r²SCAN gives hexagonal tantalum diboride a nearest neighbours (B–B) of 1.78 Å and a nearest neighbours (Ta–B) of 2.43 Å. r²SCAN gives Rb2Sn2O3 (space group R-3m) a nearest neighbours (Sn–O) of 2.05 Å and a nearest neighbours (Rb–O) of 3.06 Å. r²SCAN predicts that perovskite potassium zinc trifluoride (space group Pm$\bar{3}$m) has a nearest neighbours (Zn–F) of 2.02 Å and a nearest neighbours (K–F) of 2.86 Å. r²SCAN predicts that Sr3In(BO3)3 (space group R-3) has a nearest neighbours (B–O) of 1.36 Å, a nearest neighbours (In–O) of 2.14 Å and a nearest neighbours (Sr–O) of 2.49 Å. r²SCAN gives Sr4Ru4O11 (space group P1) a nearest neighbours (Ru–O) of 1.95 Å and a nearest neighbours (Sr–O) of 2.48 Å. r²SCAN+U predicts that monoclinic La$_{2}$ScVO$_{6}$ (space group P2$_{1}$/c) has a nearest neighbours (V–O) of 2.00 Å, a nearest neighbours (Sc–O) of 2.08 Å and a nearest neighbours (La–O) of 2.38 Å. r²SCAN predicts that monoclinic Y$_{4}$CuO$_{7}$ (space group C2/m) has a nearest neighbours (Cu–O) of 1.92 Å and a nearest neighbours (Y–O) of 2.19 Å. r²SCAN gives Sr(NH2)2 (space group I41/amd) a nearest neighbours (N–H) of 1.02 Å and a nearest neighbours (Sr–N) of 2.62 Å. r²SCAN+rVV10 predicts that ErAgTe2 (space group P-421m) has a nearest neighbours (Ag–Te) of 2.87 Å and a nearest neighbours (Er–Te) of 3.00 Å. r²SCAN gives Cu2Al2TeS3 (space group C2) a nearest neighbours (Al–S) of 2.27 Å, a nearest neighbours (Cu–S) of 2.31 Å and a nearest neighbours (Cu–Te) of 2.56 Å. r²SCAN+U+rVV10 predicts that MnSO4·5H2O (space group P-1) has a nearest neighbours (H–O) of 0.97 Å, a nearest neighbours (S–O) of 1.47 Å and a nearest neighbours (Mn–O) of 2.13 Å. r²SCAN+U gives Sr2V3O8(OH) (space group P21/m) a nearest neighbours (O–H) of 0.99 Å, a nearest neighbours (V–O) of 1.67 Å and a nearest neighbours (Sr–O) of 2.52 Å. r²SCAN+rVV10 predicts that orthorhombic AgNbO(SeO$_{3}$)$_{2}$ (space group Cmcm) has a nearest neighbours (Se–O) of 1.67 Å, a nearest neighbours (Nb–O) of 1.93 Å and a nearest neighbours (Ag–O) of 2.42 Å. r²SCAN+rVV10 gives TaS2 (space group P63/mmc) a nearest neighbours (Ta–S) of 2.47 Å. r²SCAN gives monoclinic WSiO$_{5}$ (space group C2/c) a nearest neighbours (Si–O) of 1.61 Å and a nearest neighbours (W–O) of 1.90 Å. r²SCAN+rVV10 gives tetragonal thallium gallium ditelluride (TlGaTe$_{2}$) (space group I4/mcm) a nearest neighbours (Ga–Te) of 2.65 Å and a nearest neighbours (Tl–Tl) of 3.42 Å. r²SCAN predicts that cubic YInF$_{6}$ (space group Fm$\bar{3}$m) has a nearest neighbours (In–F) of 2.07 Å and a nearest neighbours (Y–F) of 2.17 Å. r²SCAN predicts that triclinic CsHS$_{2}$O$_{7}$ (space group P$\bar{1}$) has a nearest neighbours (H–O) of 1.02 Å, a nearest neighbours (S–O) of 1.42 Å and a nearest neighbours (Cs–O) of 3.10 Å. r²SCAN+U gives Fe2GeO5 (space group P-1) a nearest neighbours (Ge–O) of 1.75 Å and a nearest neighbours (Fe–O) of 1.94 Å. r²SCAN gives rhombohedral Ti$_{3}$O$_{2}$ (space group R$\bar{3}$c) a nearest neighbours (Ti–O) of 2.07 Å. r²SCAN+rVV10 gives orthorhombic (H$_{3}$O)CdCl$_{3}$ (space group Pnma) a nearest neighbours (O–H) of 1.00 Å, a nearest neighbours (H–Cl) of 1.93 Å and a nearest neighbours (Cd–Cl) of 2.55 Å. r²SCAN+U predicts that tavorite lithium iron sulfate fluoride has a nearest neighbours (S–O) of 1.46 Å, a nearest neighbours (Li–F) of 1.85 Å and a nearest neighbours (Fe–F) of 1.99 Å. r²SCAN+rVV10 predicts that monoclinic dicopper chloride trihydroxide (Cu$_{2}$(OH)$_{3}$Cl) (space group P2$_{1}$/m) has a nearest neighbours (O–H) of 0.97 Å, a nearest neighbours (Cu–O) of 1.91 Å and a nearest neighbours (H–Cl) of 2.24 Å. r²SCAN gives perovskite rubidium calcium hydride a nearest neighbours (Ca–H) of 2.26 Å and a nearest neighbours (Rb–H) of 3.19 Å.